{"formula": "monoclinic Mo₂Cr₂C₃ (molybdenum chromium carbide)", "sg": "C2/m, No. 12", "case": "uniaxial [010] strain of +1.5%", "xc": "SevenNet-l3i5 (machine-learned potential)", "energy relative to the unstrained cell [meV/atom]": 1.241, "uniaxial stress, positive in tension [GPa]": 2.399}
{"formula": "monoclinic Cu-Ni-Sn compound Cu₂Ni₃Sn₂", "sg": "C2/m, No. 12", "xc": "DFT (PBEsol)", "density of states within about 0.2 eV of the Fermi level [states/eV per atom]": 0.598}
{"formula": "monoclinic Se₂S", "sg": "P2₁, No. 4", "xc": "DFT-LDA", "hole mass (harmonic mean over directions) [m_e]": 0.927}
{"formula": "tetragonal FePdSb (iron palladium antimonide)", "sg": "P4/nmm, No. 129", "case": "↑↓↑↓ spin order", "xc": "DFT-LDA", "largest spin moment on one atom [μB]": 1.787, "energy relative to the parallel start [meV per Fe atom]": 160.0}
{"formula": "orthorhombic Fe-In-Sn-Pb compound Fe₆In₂SnPb₃", "sg": "Imm2, No. 44", "case": "pressure: 6 GPa", "xc": "hybrid DFT (HSE06)", "remark": "not the ground state", "density of states within about 0.4 eV of the Fermi level [states/eV per atom]": 0.327, "spin polarisation near the Fermi level [%]": -8.16, "largest spin moment on one atom [μB]": 2.897}
{"formula": "orthorhombic Hf₃GeO", "sg": "Cmcm, No. 63", "case": "uniaxial [100] strain of -2.4%", "xc": "DFT (r2SCAN)", "lattice constant a [Å]": 3.384, "lattice constant b [Å]": 11.10, "lattice constant c [Å]": 8.455, "density [g/cm³]": 13.06, "mean distance to the nearest neighbour [Å]": 2.353, "shortest distance from Ge to its first shell of neighbours [Å]": 2.684}
{"formula": "orthorhombic Fe-Cd compound Fe₅Cd", "sg": "Cmmm, No. 65", "xc": "PBEsol+DMFT", "largest lasting moment of a d shell in the paramagnet [μB]": 2.117, "largest instantaneous moment of a d shell [μB]": 2.500}
{"formula": "monoclinic Au-Cu-Sn compound AuCu₅Sn₆", "sg": "C2/m, No. 12", "xc": "optB88-vdW", "density of states within about 0.4 eV of the Fermi level [states/eV per atom]": 0.356}